At the r2SCAN level, B bound to the Ta vacancy in trigonal C1 Ta2 in #164 (boron with 1 C and 4 Ta in its coordination shell) (remark: rough, from a coarse k-mesh) shows a relaxation volume of -1.7 Å^3. At the r²SCAN on r²SCAN+rVV10 geometries level, a surface O atom (bonded to 2 H and Ti; donating 2 H bonds to O; 0.3 Å above the adsorbate-free surface's top heavy atom) beside reacted HF (split into F (on Ti) and H (on O)) on hydroxylated anatase TiO2(001) surface (4.7 terminal OH/nm²) (areal coverage of 0.78 per square nanometer) (remark: the real surface's full reconstruction is left out; other products may be lower) shows a ground-state q_Bader(O) of -1.34 e and a Bader charge on O in the core-hole state, including the charge of the hole of -1.05 e. According to r²SCAN+rVV10, In2S3 bilayer (α-In2Se3 type) with the upper layer fourfold side down on the lower layer fourfold side up, sliding from AcBbA BcCaB to AcBbA CaAbC (ε_biaxial = +4%, registry given bottom first, anions in caps) (remark: not checked against measurements) has a monolayer (1L) 2D stiffness C11 of 66.6 N/m and a monolayer (1L) 2D stiffness C12 of 25.4 N/m. At the RPBE on rescaled r²SCAN geometries level, Cl trapped at a vacancy in Hf in P63/mmc (remark: not checked against measurements) shows a base-10 logarithm of the number of vacancies per host atom needed to bind half of the chlorine atoms at 100 °C of -16.8, a base-10 logarithm of the number of vacancies per host atom needed to bind half of the chlorine atoms at 400 °C of -9.8 and a base-10 logarithm of the number of vacancies per host atom needed to bind half of the chlorine atoms at 800 °C of -6.6. According to r²SCAN ΔSCF, a lanthanum-site vacancy paired with substitutional hafnium on the lanthanum site in hexagonal La2O3 in #164 (charge -2, on the O site with 4 La at 2.37 to 2.45 Å, atom: O with 3 La at 2.29 to 2.32 Å, 2.5 Å from the defect) (remark: such values missed their lab check) has an O 1s XPS chemical shift vs. the equivalent site in the defect-free crystal of -0.57 eV, an O 1s binding energy minus its site-averaged value in the defect-free lattice of -0.44 eV, an initial-state term of ΔE_B(O 1s) (defective minus perfect crystal, same site) of -0.54 eV and a screening contribution to the O 1s binding-energy shift with respect to the corresponding site in the pristine crystal of -0.03 eV. At the PBEsol on HSE06 geometries level, substitutional zirconium on the hafnium site paired with substitutional tin on the hafnium site in m-HfO2 (charge -1, spin 1/2, about C1 symmetry, nucleus: Zr with 7 O at 2.02 to 2.27 Å, part of the defect, 3.87 Å from the atom with the most spin) (remark: this charge is never the stable one; the isotropic part lacks core polarization) shows a ⁹¹Zr dipolar hyperfine term T (A∥ = a_iso + 2T) of -1.13 MHz. According to r²SCAN on HSE06 geometries, an yttrium–oxygen divacancy in C-type Y2O3 (charge -2, spin 1/2, on the Y site with 6 O at a mean 2.28 Å, about C1 symmetry, nucleus: Y with 5 O at 2.22 to 2.30 Å, 4.2 Å from the atom with the most spin) has a local spin population from Voronoi analysis of 0.262 electrons. According to ωB97M-V//ωB97X-D3(BJ), the gas-phase dissociative electron attachment e⁻ + Sc(OH)(OiPr)2 → Sc(OH)(OiPr) + OiPr⁻ (remark: not checked against measurements) has a 0 K thermochemical threshold energy of 3.23 eV.